When an Y3Ge5/ZnS (001) Schottky junction is calculated with r²SCAN with HSE06 band edges (remark: this method failed a lab check: a barrier's change between two contacts on one III–V crystal; this method failed a lab check: a barrier's change between two nitrides or other such compounds on Si or Ge), the Schottky barrier to the conduction band is 0.643 eV and the Schottky barrier to the valence band is 2.72 eV.

We ran HSE06 with r²SCAN's spin-orbit shift on the MoTeSe/WSeS vdW heterojunction and found that its theoretical energy gap of WSeS is 1.90 eV and its theoretical energy gap of MoTeSe is 1.59 eV.

We ran r²SCAN+rVV10 on CdS (110) (F-43m) with a KNbO3 (010) (Amm2) overlayer and found that its W_sep is 0.931 J m⁻², its shortest interfacial contact distance is 2.55 Å and its interface dipole is -0.443 eV.

We ran r²SCAN+rVV10 on SiO2 (10-11) (P3_221) with a BaHI (001) (P4/nmm) overlayer, lattice match 2 and found that its shortest interfacial contact distance is 2.46 Å.

When a NdSb (100) (Fm-3m) contact on CdO (100) (Fm-3m), lattice match 2 is calculated with r²SCAN+rVV10 with HSE06 band edges (remark: this method failed a lab check: a barrier's change between two metals on one substrate; 4f levels left out), the Schottky barrier to the conduction band is -1.14 eV and the Schottky barrier to the valence band is 2.02 eV.

When Fm-3m NaI(100) on P-3m1 Nd2O2Se(01-11) is calculated with r²SCAN+rVV10, the W_sep is 0.296 J m⁻², the shortest interfacial contact distance is 2.36 Å and the interface dipole is 0.133 eV.

We ran r²SCAN+rVV10 on Pr2O3 (110) (Ia-3) with a CaF2 (110) (Fm-3m) overlayer and found that its W_sep is 1.83 J m⁻², its shortest interfacial contact distance is 2.23 Å and its interface dipole is 0.491 eV.

When Na3Mg2Zn2Al3S10 [I-42d] is calculated with r²SCAN, the mean atomic volume is 22 Å³ per atom.

We ran r²SCAN+rVV10 on RbHoSe2 (10-14) (R-3m) with a KBr (110) (Fm-3m) overlayer and found that its W_sep is 0.303 J m⁻², its shortest interfacial contact distance is 3.09 Å and its interface dipole is -0.278 eV.

When an ErOsIr(001) slab [Imma] is calculated with r²SCAN, the surface energy σ is 2.3 J m⁻².

When CuAlTe2 (110) (I-42d) with a NiSb2 (110) (Pnnm) overlayer is calculated with r²SCAN+rVV10 (remark: this method failed a lab check: work of separation), the W_sep is 0.872 J m⁻².

We ran r²SCAN+rVV10 on a Ta (110) coating on rutile-structured MgF2 (101) and found that its metal–substrate distance is 2.25 Å.

When F-43m ZnSe(110) on R-3m NaHoS2(10-14), fit 2 is calculated with r²SCAN+rVV10 with HSE06 band edges (remark: 4f levels left out), the VBO (ZnSe − NaHoS2) is 0.717 eV and the CBO (ZnSe − NaHoS2) is -0.0521 eV.

We ran r²SCAN+rVV10 with HSE06 band edges on the In2Se3-down/GaS vdW heterojunction and found that its CBO (In2Se3-down − GaS) is -0.460 eV.

We ran r²SCAN+rVV10 on F-43m AgI(110) on Pnma Sb2Se3(100) and found that its W_sep is 0.184 J m⁻², its shortest interfacial contact distance is 2.71 Å and its interface dipole is 0.657 eV.

When Cu2O (111) (Pn-3m) with an Ag3Sn (100) (Pmmn) overlayer is calculated with r²SCAN+rVV10, the shortest interfacial contact distance is 2.26 Å and the interface dipole is -0.0111 eV.